Calculated properties

Compound, Case, Method, Remark, Quadrupole coupling C_Q of ¹⁷O [MHz], Field-gradient asymmetry η
melt-quenched amorphous InGaZnO₄ (quench rate 270 K/ps), "O atom (bonded to 1 In, 1 Ga and 1 Zn; 3.11 Å from the defect) at interstitial H (charge -1; as H on metal; nearest metals Ga at 1.6 Å, Ga at 2.0 Å, In at 2.6 Å, Zn at 3.5 Å and Zn at 3.5 Å)", r²SCAN, such values missed their lab check; a learned potential made the glass; usually not the lowest form at this charge, 4.65, 0.56